Relaxed structures from a DFT study of a C vacancy near the interface of nitrided SiO2 on the polar faces of 4H-SiC

They can include metastable forms and reference structures, such as a clean host or a free molecule. Learned potentials proposed many of the starting structures, and made any amorphous part.

A periodic cell (C165H6N26O124Si244, charge -1, net moment 1 μB), relaxed in HSE06:
565
Lattice="10.6704 11.089 0 -11.524 11.089 0 -0.4669 -0.38 26.8402" pbc="T T T"
C 3.304 7.287 0.442
Si 5.187 7.791 0.374
C 0.207 7.914 0.637
C 7.569 11.744 0.59
C -3.524 11.78 0.564
C 1.617 13.142 0.728
C -9.473 13.154 0.729
C 2.861 18.378 0.719
C -0.225 19.021 0.712
C -4.76 6.507 0.767
N 5.412 9.531 0.836
C -1.38 14.013 0.826
C -0.959 2.896 0.866
C 1.239 5.053 0.875
N -2.717 8.772 0.908
N 8.371 8.761 0.94
N -5.684 9.558 0.898
N 2.466 10.242 0.924
N -0.538 10.953 0.909
C 0.791 16.14 0.892
N -0.973 22.036 0.936
N -8.638 10.241 0.967
N 4.594 12.445 0.951
N -6.501 12.462 0.954
N -4.407 14.697 1.005
N 6.68 14.676 1.009
N -7.298 15.369 0.99
N 3.778 15.361 0.999
N -1.846 5.812 1.068
C 6.289 6.562 1.062
N -2.28 16.895 1.051
Si 2.04 8.525 1.242
Si -6.066 7.848 1.311
Si -1.037 9.267 1.291
Si 7.088 9.944 1.301
Si -3.984 9.998 1.277
Si -1.779 12.209 1.325
Si -1.489 20.349 1.335
Si 0.788 3.33 1.447
Si 3.011 5.551 1.355
Si -3.046 7.063 1.428
Si 4.16 10.708 1.357
Si -6.947 10.758 1.389
Si -9.938 11.409 1.373
Si 1.168 11.398 1.363
Si 9.305 12.185 1.356
Si -4.826 13.002 1.378
Si 6.266 12.962 1.379
Si -7.734 13.693 1.385
Si 3.35 13.659 1.383
Si 0.35 14.411 1.447
Si -5.652 15.933 1.447
Si 2.525 16.595 1.446
Si 1.564 19.632 1.361
Si -2.312 4.117 1.472
Si -0.141 6.236 1.472
Si -2.741 15.214 1.464
Si 5.426 15.85 1.458
Si -0.6 17.325 1.501
Si -3.544 18.13 1.453
C -6.096 7.765 3.221
C 2.005 8.489 3.174
C -0.959 9.223 3.207
C 7.066 9.922 3.223
C -3.958 10.016 3.203
C 4.148 10.723 3.25
C -1.823 12.202 3.228
C -1.393 20.307 3.244
C 0.786 3.345 3.311
C -2.249 4.069 3.332
C 3.006 5.662 3.253
C -0.085 6.281 3.324
C -3.109 7.045 3.3
C -6.946 10.729 3.273
C -9.934 11.465 3.265
C 1.166 11.457 3.251
C 9.252 12.181 3.252
C -4.794 12.928 3.267
C 6.297 12.912 3.268
C -7.785 13.682 3.277
C 3.3 13.67 3.276
C 0.339 14.408 3.312
C -2.659 15.145 3.329
C -5.622 15.871 3.338
C 5.444 15.902 3.322
C 2.47 16.645 3.313
C -3.484 18.105 3.341
C 1.57 19.581 3.254
C -0.526 17.361 3.35
Si -2.245 10.47 3.849
Si 0.315 1.598 3.898
Si 2.521 3.877 3.899
Si -0.524 4.557 3.93
Si -3.526 5.315 3.938
Si 4.769 6.152 3.933
Si 1.641 6.796 3.886
Si -1.386 7.525 3.906
Si 6.63 8.108 3.915
Si -4.388 8.288 3.875
Si -7.381 9.001 3.88
Si 3.695 9.013 3.897
Si 0.741 9.724 3.851
Si 8.81 10.425 3.873
Si -5.234 11.22 3.892
Si 5.847 11.186 3.895
Si 2.872 11.945 3.893
Si -8.227 11.964 3.904
Si -0.112 12.679 3.891
Si -3.098 13.422 3.905
Si 7.989 13.418 3.911
Si -6.071 14.172 3.921
Si 5.015 14.157 3.911
Si 2.043 14.907 3.925
Si -0.957 15.634 3.942
Si -3.932 16.385 3.942
Si 4.17 17.14 3.919
Si 1.177 17.866 3.925
Si -1.816 18.607 3.945
Si 0.297 20.824 3.891
C 0.311 1.603 5.788
C 2.471 3.845 5.79
C -0.534 4.564 5.808
C -3.529 5.315 5.816
C 4.605 6.063 5.819
C 1.609 6.79 5.787
C -1.396 7.527 5.794
C -4.393 8.274 5.782
C 6.7 8.26 5.816
C -7.378 8.998 5.786
C 3.708 9.005 5.808
C 0.74 9.723 5.76
C -2.249 10.467 5.758
C 8.838 10.461 5.775
C -5.237 11.217 5.794
C 5.853 11.21 5.797
C -8.225 11.96 5.799
C 2.874 11.954 5.79
C -0.114 12.684 5.784
C -3.098 13.425 5.8
C 7.994 13.427 5.8
C -6.076 14.169 5.811
C 5.017 14.171 5.799
C 2.034 14.915 5.808
C -0.959 15.646 5.821
C -3.947 16.396 5.827
C 4.165 17.144 5.805
C 1.174 17.872 5.814
C -1.817 18.616 5.828
C 0.308 20.821 5.789
Si 0.757 3.334 6.4
Si -2.25 4.074 6.407
Si 2.899 5.568 6.409
Si -0.108 6.299 6.401
Si -3.106 7.042 6.418
Si -6.093 7.777 6.422
Si 5.001 7.778 6.448
Si 2.013 8.507 6.427
Si -0.966 9.247 6.404
Si -3.957 9.99 6.409
Si 7.132 9.979 6.416
Si -6.947 10.725 6.417
Si 4.146 10.724 6.426
Si 1.167 11.445 6.392
Si -9.932 11.454 6.404
Si -1.821 12.185 6.396
Si 9.272 12.185 6.396
Si -4.805 12.939 6.425
Si 6.289 12.933 6.422
Si -7.781 13.689 6.412
Si 3.312 13.679 6.413
Si 0.322 14.412 6.413
Si -2.676 15.159 6.417
Si -5.654 15.904 6.43
Si 5.437 15.902 6.425
Si 2.461 16.644 6.421
Si -0.541 17.383 6.424
Si -3.532 18.122 6.436
Si 1.589 19.596 6.429
Si -1.397 20.336 6.426
C -1.397 1.096 8.278
C 0.75 3.333 8.287
C -2.259 4.082 8.28
C -5.24 4.814 8.314
C 2.889 5.561 8.295
C -0.121 6.304 8.282
C -3.106 7.039 8.312
C -6.096 7.772 8.314
C 4.997 7.775 8.335
C -9.083 8.506 8.328
C 2.01 8.504 8.328
C -0.968 9.253 8.302
C -3.961 9.989 8.304
C 7.133 9.987 8.314
C -6.95 10.723 8.315
C 4.147 10.723 8.323
C -9.93 11.449 8.285
C 1.167 11.444 8.277
C -1.824 12.183 8.277
C -4.807 12.944 8.316
C 6.288 12.943 8.313
C -7.783 13.69 8.294
C 3.316 13.684 8.293
C 0.321 14.416 8.297
C -2.685 15.168 8.29
C -5.665 15.905 8.323
C 2.461 16.644 8.3
C -0.548 17.389 8.3
C -3.532 18.124 8.33
C -1.395 20.344 8.32
Si -0.992 2.831 8.859
Si -3.955 3.586 8.933
Si 1.176 5.092 8.884
Si -1.817 5.799 8.925
Si -4.816 6.541 8.94
Si 0.299 8.015 8.95
Si -2.675 8.767 8.935
Si -5.668 9.491 8.945
Si -11.63 10.978 8.938
Si -0.533 10.976 8.931
Si -3.528 11.712 8.935
Si 7.569 11.71 8.935
Si 4.58 12.449 8.942
Si -6.518 12.452 8.939
Si -9.478 13.163 8.886
Si 1.618 13.157 8.884
Si -1.421 13.917 8.867
Si -4.383 14.676 8.94
Si -7.37 15.414 8.948
Si 3.726 15.408 8.947
Si 0.747 16.177 8.892
Si -2.246 16.885 8.94
Si -3.104 19.854 8.946
Si -7.801 7.273 8.957
Si 3.293 7.274 8.963
Si 5.428 9.491 8.957
Si -8.659 10.231 8.956
Si 2.438 10.228 8.955
Si -5.244 17.63 8.953
Si -0.126 19.104 8.957
C -1.003 2.831 10.71
C 1.173 5.105 10.747
C 1.626 13.149 10.746
C -9.47 13.153 10.748
C -1.432 13.918 10.716
C -3.951 3.594 10.827
C -1.817 5.797 10.828
C -4.816 6.541 10.835
C -2.677 8.777 10.829
C -5.678 9.481 10.846
C -11.625 10.99 10.843
C -0.528 10.987 10.837
C -3.529 11.718 10.833
C 7.57 11.719 10.833
C -6.526 12.452 10.835
C 4.572 12.451 10.837
C -4.378 14.683 10.835
C 0.746 16.191 10.752
C -2.244 16.885 10.841
C -5.243 17.631 10.849
C -3.103 19.866 10.84
C -7.811 7.266 10.863
C 3.283 7.267 10.87
C 0.283 8.014 10.86
C 5.42 9.482 10.856
C -8.667 10.225 10.868
C 2.429 10.224 10.868
C -7.371 15.416 10.86
C 3.726 15.413 10.855
C -0.141 19.102 10.865
Si 0.74 3.332 11.138
Si 0.312 14.418 11.14
Si -1.381 1.142 11.434
Si -2.224 4.061 11.43
Si -3.101 7.045 11.426
Si -1.808 12.228 11.433
Si -4.818 12.959 11.439
Si 6.28 12.959 11.437
Si -2.651 15.149 11.437
Si -3.527 18.134 11.438
Si -5.226 4.818 11.471
Si 2.849 5.538 11.491
Si -0.115 6.273 11.483
Si -6.106 7.748 11.488
Si 4.99 7.75 11.497
Si -9.106 8.491 11.486
Si 1.987 8.492 11.487
Si -0.975 9.278 11.471
Si -3.973 9.997 11.451
Si 7.126 9.998 11.456
Si -6.952 10.724 11.461
Si 4.144 10.723 11.464
Si -9.927 11.482 11.502
Si 1.169 11.479 11.501
Si -7.813 13.688 11.461
Si 3.283 13.685 11.459
Si -5.653 15.908 11.48
Si 2.423 16.626 11.486
Si -0.54 17.361 11.49
Si -1.4 20.368 11.477
C 0.738 3.328 12.863
C 0.311 14.415 12.864
C -1.365 1.172 13.333
C -2.19 4.049 13.349
C -3.096 7.057 13.289
C -3.987 10.009 13.339
C 7.114 10.01 13.342
C -1.793 12.259 13.332
C -4.838 12.974 13.309
C 6.261 12.973 13.306
C -3.521 18.148 13.302
C -5.19 4.83 13.384
C 2.826 5.502 13.43
C -0.126 6.25 13.437
C -6.126 7.719 13.409
C 4.97 7.723 13.42
C -9.126 8.482 13.372
C 1.966 8.484 13.373
C -0.986 9.314 13.38
C -6.958 10.711 13.354
C 4.138 10.71 13.355
C -7.832 13.702 13.371
C 3.263 13.7 13.367
C -2.616 15.138 13.355
C -5.614 15.921 13.396
C 2.397 16.589 13.422
C -0.551 17.339 13.444
C -1.408 20.403 13.387
C -9.927 11.507 13.492
C 1.167 11.505 13.49
Si 0.362 1.841 13.886
Si -2.687 2.359 13.919
Si 2.213 3.736 13.88
Si -0.371 4.382 13.888
Si -3.432 5.331 13.909
Si -1.419 7.582 13.944
Si -7.411 8.98 13.926
Si 3.681 8.982 13.933
Si -2.296 10.556 13.941
Si 8.805 10.557 13.945
Si -5.269 11.253 13.945
Si 5.831 11.251 13.941
Si -0.066 12.928 13.887
Si -3.113 13.447 13.918
Si 1.787 14.823 13.878
Si -0.796 15.469 13.892
Si -3.854 16.421 13.922
Si -6.546 5.959 14.042
Si -4.395 8.262 13.96
Si 6.703 8.265 13.968
Si -8.185 11.98 14.006
Si 2.91 11.978 14.002
Si -6.099 14.219 13.991
Si 4.997 14.216 13.981
Si -1.842 18.673 13.955
Si 4.555 5.963 14.053
Si 1.566 6.733 14.081
Si -10.375 9.744 14.063
Si 0.715 9.744 14.064
Si 1.142 17.819 14.084
C 0.736 3.301 15.176
C 0.311 14.387 15.177
H -4.382 8.254 15.44
H 6.719 8.261 15.448
O -3.152 5.458 15.523
O -7.608 8.935 15.549
O -3.558 16.547 15.535
O -2.707 2.197 15.558
O 3.47 8.94 15.555
O -2.554 10.749 15.575
O 8.549 10.748 15.579
O -7.88 12.068 15.63
O 3.216 12.063 15.626
O -3.132 13.287 15.557
O 4.552 5.684 15.694
N -1.601 7.781 15.654
N -5.227 11.513 15.688
N 5.875 11.507 15.682
N 4.947 14.198 15.742
O 4.106 16.76 15.68
N -2.012 18.871 15.668
N 0.72 9.432 15.811
N -6.148 14.205 15.754
N 0.315 20.518 15.808
N 1.62 6.8 15.863
N 1.204 17.885 15.867
Si -3.606 11.857 16.185
Si 7.493 11.854 16.188
H 0.719 3.273 16.263
Si -8.965 8.439 16.284
Si 2.112 8.444 16.292
Si -6.468 12.57 16.296
Si 4.633 12.561 16.283
H 0.296 14.359 16.264
Si -2.126 6.33 16.415
Si -2.529 17.416 16.429
O -0.758 5.453 16.683
Si -0.638 8.78 16.686
Si -6.506 15.599 16.735
Si 4.576 15.587 16.719
O -1.161 16.541 16.703
Si -1.039 19.873 16.691
Si 0.587 6.263 17.167
Si 0.182 17.356 17.186
O -4.994 5.202 17.684
O -2.897 6.791 17.728
O 0.014 7.691 17.712
O -5.4 16.289 17.712
O -3.294 17.866 17.749
O -0.399 18.784 17.721
O -8.517 8.443 17.813
O 2.554 8.459 17.823
O -1.364 9.679 17.819
O -3.622 11.989 17.762
O 7.473 11.976 17.766
O -7.596 15.041 17.84
O 3.499 15.02 17.833
O -1.728 20.804 17.817
O -6.622 12.632 17.914
O 4.491 12.614 17.898
Si -4.246 6.373 18.498
Si -4.643 17.46 18.525
O 1.108 5.652 18.598
O 0.708 16.765 18.627
O -5.151 7.704 18.68
O 5.977 7.706 18.689
O -0.127 11.716 18.74
Si 3.572 13.672 18.743
O 0.264 0.691 18.826
Si -7.531 13.7 18.761
O -9.015 13.097 18.944
O 2.089 13.065 18.91
Si -1.093 10.486 19.187
Si 10.011 10.496 19.209
Si -8.643 8.881 19.346
O -5.061 10.362 19.314
O 6.009 10.37 19.325
Si -3.907 11.507 19.267
Si 7.188 11.491 19.272
Si 2.453 8.85 19.371
O -9.048 10.445 19.357
O 2.072 10.421 19.431
Si 1.284 11.834 19.529
Si -9.814 11.858 19.557
Si -5.57 8.866 19.73
Si 5.533 8.859 19.74
O 8.56 10.829 19.755
O -2.513 10.9 19.764
O -3.703 5.81 19.898
O -4.091 16.93 19.938
Si 0.622 6.376 20.009
O -7.161 8.816 19.971
O 3.944 8.763 19.976
Si 0.234 17.498 20.04
O -1.022 6.27 20.087
O 1.421 7.811 20.089
O -4.132 12.848 20.133
O 7.014 12.841 20.139
O 0.993 18.954 20.083
O -6.94 13.917 20.241
O 4.169 13.859 20.223
O -1.403 17.339 20.15
O -0.388 9.854 20.54
O -0.808 20.948 20.561
Si -2.345 5.564 20.739
Si -2.739 16.63 20.776
O -2.195 3.942 20.88
O -2.611 15.001 20.857
O -4.896 8.48 21.138
O 6.234 8.492 21.14
O 0.914 12.041 21.103
O -10.109 11.997 21.155
Si -3.192 2.744 21.345
Si -3.632 13.828 21.334
O 1.048 5.598 21.369
O 0.739 16.796 21.413
Si 4.687 13.716 21.746
Si -10.899 10.732 21.825
Si 0.181 10.752 21.793
Si -6.425 13.782 21.767
O -4.993 14.534 21.878
O 6.095 14.508 21.869
O -3.508 10.443 22.14
O 7.579 10.509 22.126
O -2.624 6.227 22.174
O -6.111 12.249 22.202
O 5.046 12.196 22.19
O -3.001 17.204 22.253
O -2.471 1.895 22.525
Si -4.518 9.244 22.494
Si 6.635 9.26 22.485
O -2.922 12.95 22.498
O 1.278 10.046 22.741
O -1.026 11.185 22.747
O 3.546 14.231 22.75
O -0.59 0.116 22.752
O -9.852 9.976 22.802
O -7.535 14.331 22.786
Si 1.008 5.778 22.974
Si -2.582 11.445 22.993
Si 8.526 11.469 23.004
Si 0.827 16.892 23.02
O -5.81 9.87 23.218
O 5.334 9.823 23.254
O 7.454 8.256 23.406
Si -3.441 6.647 23.48
O 1.391 7.269 23.457
O -3.817 8.204 23.465
O 1.385 15.475 23.522
Si -3.811 17.767 23.516
O 1.865 18.034 23.486
O 1.976 4.663 23.59
O 3.83 6.939 23.555
Si 4.875 11.338 23.554
Si -6.253 11.378 23.555
O -0.419 5.636 23.694
O -4.774 5.747 23.652
O -5.216 17.004 23.697
O -0.565 17.21 23.765
O -7.809 11.354 23.897
O 3.313 11.38 23.859
Si 2.735 14.774 24.028
Si 3.233 3.812 24.094
Si 2.05 10.428 24.114
Si -9.077 10.411 24.165
Si 4.936 6.19 24.476
Si 2.609 7.531 24.471
O -2.922 11.108 24.553
O 8.187 11.081 24.556
O -6.552 7.353 24.707
Si -5.848 5.896 24.84
O -2.563 6.528 24.809
Si -8.146 7.561 24.816
O 2.62 9.098 24.803
O 5.716 11.917 24.824
O -5.384 11.962 24.807
O 3.727 15.805 24.775
O -2.932 17.611 24.841
O 4.311 4.737 24.884
O -8.569 9.097 24.927
Si -1.118 5.94 25.124
O 1.098 11.248 25.118
O -10.017 11.298 25.12
O -8.919 13.749 25.051
O 2.207 13.656 25.067
Si -1.435 17.137 25.132
O -0.054 2.222 25.244
O -0.474 13.263 25.233
O -2.838 2.293 25.412
O -3.24 13.444 25.373
Si -3.919 11.951 25.534
O -1.56 15.557 25.495
O 5.069 7.339 25.61
Si 7.175 11.885 25.557
Si 1.435 1.725 25.693
O -1.31 4.431 25.659
Si 1.004 12.759 25.695
Si -1.398 2.855 25.903
O 2.414 6.722 25.889
Si -1.787 13.997 25.856
O -0.373 7.058 26.085
O -5.023 5.876 26.218
O 2.086 17.839 26.155
O -0.748 18.225 26.155
H 0.786 4.68 26.623
H 0.357 15.771 26.643
